DFT results

Calculations on the etch step (*Si)SiH2(OH) + H2O(g) → *SiH + SiH2(OH)2(g) (H2O breaking the last Si-Si back bond) on H-terminated Si(111) (one H per surface Si atom) (periodic slab with a lateral area of 1.15 nm²) with RPBE//r²SCAN+rVV10 (remark: not checked against measurements) yield an energy change on adsorption of the intact reactant (negative if bound) of -0.14 eV, a reaction energy ΔE_r (free reactants → free products) of -0.92 eV, a ΔE (separated reactants → adsorbed products) of -0.75 eV and a desorption energy E_des of the volatile product of -0.17 eV.
Calculations on the etch step (*O)3Si(CH3) + HCl(g) → (*O)3SiCl + CH4(g) (HCl replacing CH3) on a-SiO2 with 4.1 Si-CH3 groups/nm² (initial d(Si-O) = 1.62, 1.64, 1.67 Å and d(Si-C) = 1.85 Å at the reacting Si, 1.85 Å bond broken, cell area 1.45 nm²) with HSE06-D3(BJ)//r²SCAN+rVV10 (remark: not checked against measurements; one patch of a glass that a learned potential made; one site of one small amorphous model) yield an energy change on adsorption of the intact reactant (negative if bound) of -0.33 eV.
With HSE06-D3(BJ)//r²SCAN+rVV10, we obtain for the reaction SiHCl3(g) → SiHCl2* + Cl* (dissociative adsorption) at the two atoms of one dimer (bare Si and bare Si) on otherwise H-covered Si0.5Ge0.5(001)-2×1, strained to the lattice of Si (−2.0%) (2.36 nm² cell) (remark: not checked against measurements; one random arrangement of the alloy) an energy of adsorption before reaction, with negative values for bound states of -0.60 eV and a reaction energy relative to the separated reactants of -2.64 eV.
With rev-vdW-DF2//r²SCAN+rVV10, we obtain for the etch step (*Ge)3GeH + HBr(g) → (*Ge)3GeBr + H2(g) (HBr replacing H) on H-terminated Ge(111) (one H per surface Ge atom) (periodic slab with a lateral area of 1.25 nm²) (remark: not checked against measurements) an energy change on adsorption of the intact reactant (negative if bound) of -0.16 eV, a reaction energy ΔE_r (free reactants → free products) of -0.98 eV, a ΔE (separated reactants → adsorbed products) of -1.03 eV and a desorption energy E_des of the volatile product of 0.05 eV.